DFT results

Compound & Symmetry & System & Theory & Remark & Result \\
\hline
AuPd$_{5}$Sr$_{8}$ & I$\bar{4}$, #82 & substitutional Ba impurity at the Sr site (next to 1 Au and 2 Pd), 1 of 16 replaced & DFT (r2SCAN) & - & electronic density of states near the Fermi level (within about 0.4 eV) 0.467 states/eV per atom \\
Cu$_{2}$NiCo (11$\bar{2}$0) surface & R$\bar{3}$m, #166 & film thickness 7.4 Å & HISS & doubtful: the cells may be in different spin or electronic states, so their differences needn't come from the stated change & electronic density of states near the Fermi level (within about 0.2 eV) 0.267 states/eV per atom; spin polarisation in the vicinity of the Fermi level -1.41 %; maximum site-projected spin moment 2.017 μB \\
In2GaSe2S & P3m1 & neutral S-on-Ga antisite (site 1 of 2), 36-atom cell & MS-B86bl & - & total magnetic moment per cell 1 μB; maximum site-projected spin moment 0.249 μB \\
PdAu7 & Fm-3m & - & hybrid DFT (HSE06) & - & electronic density of states near the Fermi level (within about 0.4 eV) 0.216 states/eV per atom \\
Ga2AlAs3 & Cc & (010) surface, 6.9 Å film & HLE16 & - & E$_{vac}$ − E$_{VBM}$ 6.48 eV \\
Sc$_{8}$C$_{2}$N$_{3}$ & C2/m, #12 & - & DFT (r2SCAN) & - & shortest nearest-neighbor distance 2.203 angstrom \\
NiRuSc$_{2}$ (110) surface & Fm$\bar{3}$m, #225 & film thickness 8.9 Å & PET-OMat-S (machine-learned potential) & - & γ$_{surf}$ 1.56 J m⁻² \\
Bi2FeAlO6 & R-3 & cadmium replacing iron (CdFe), 1 in 4 & DFT-PBEsol & not the ground state & total magnetic moment per cell 14 μB; maximum site-projected spin moment 3.590 μB \\